DFT results

According to DFT (PBEsol), a (010)-oriented surface of BaAsBr (space group Cc) (9.8 Å thick film) (remark: doubtful: the cells may differ in a second way, such as a distortion that only some of them made, so their differences needn't come from the stated change) has an E_surf of -0.14 J/m2.

According to PET-OMat-S (machine-learned potential), the (110) surface of Al2Ru (space group Fm-3m) (10.2 Å film) has an E_surf of 1.36 J/m2.

According to DFT (PBE), a (11-20)-oriented surface of NbTiCN (space group R3m) (4.6 Å thick film) has an E_surf of 2.93 J/m2.

According to PET-MAD-S 1.6 (machine-learned potential), a (11-20)-oriented surface of Hg2SSe (space group P3m1) (8.5 Å thick film) has an E_surf of 0.17 J/m2.

According to DFT (PBE), a (11-20)-oriented surface of wurtzite CdS (space group P63mc) (10.5 Å thick film) has an E_surf of 0.32 J/m2.

At the PET-OMat-S (machine-learned potential) level, a (11-20)-oriented surface of AlGaSbAs (space group R3m) (4.2 Å thick film) shows an E_surf of 0.44 J/m2.

At the PET-MAD-S 1.6 (machine-learned potential) level, the (100) surface of IrPtSi2 (space group Pmn21) (5.3 Å film) shows an E_surf of 1.96 J/m2.

At the DFT (PBEsol) level, a (001)-oriented surface of cubic ZrN (6.8 Å thick film) shows an E_surf of 1.60 J/m2.

According to DFT (PBEsol), a (111)-oriented surface of Cu3Au-type Ag3Au (7.0 Å thick film) has an E_surf of 1.06 J/m2.

At the DFT (PBEsol) level, a (101)-oriented surface of CuO (space group P42/mmc) (7.6 Å thick film) shows an E_surf of 0.76 J/m2.

At the PW91 level, a (100)-oriented surface of Si3C2Ge (space group C2) (15.2 Å thick film) (remark: doubtful: it includes the strain energy of another functional's geometry) shows an E_surf of 0.88 J/m2.

At the DFT (PBEsol) level, a (11-20)-oriented surface of BiNaS2 (space group R-3m) (6.1 Å thick film) shows an E_surf of 0.70 J/m2.

According to MACE-MPA-0 (machine-learned potential), a (001)-oriented surface of CuCoTe4 (space group P21/c) (9.5 Å thick film) has an E_surf of 0.27 J/m2.

According to DFT (PBEsol), a (11-20)-oriented surface of BiKS2 (space group R-3m) (8.2 Å thick film) has an E_surf of 0.36 J/m2.

According to r2SCAN+D3(BJ), a (010)-oriented surface of BaSe2 (space group C2/c) (12.0 Å thick film) has an E_surf of 0.72 J/m2.

According to DFT (PBE), the (110) surface of TiSnS4 (space group Imma) (5.0 Å film) (remark: doubtful: it includes the strain energy of another functional's geometry) has an E_surf of 0.29 J/m2.